Simulation summary

## ordered Mo0.5W0.5Te2, ultrathin sheet, -0.75% in-plane biaxial strain
GGA-PBE results
electron affinity χ: 3.51 eV

## Hg6Si2O7, ultrathin sheet, uniaxial strain of -1.2% parallel to the shortest primitive vector
LDA results
electron affinity χ: 2.86 eV

## tin(II) selenide, ultrathin sheet, +2.25% in-plane biaxial strain
LDA results
electron affinity χ: 3.86 eV

## ZrSSe, ultrathin sheet, lattice fixed to that of PtSSe
GGA-PBEsol results
electron affinity χ: 5.28 eV

## manganese diiodide, ultrathin sheet, lattice fixed to that of CrI2
GGA-PBE results
electron affinity χ: 4.36 eV

## GeSb2SeTe3, ultrathin sheet
SCAN results
remark: doubtful
electron affinity χ: 5.28 eV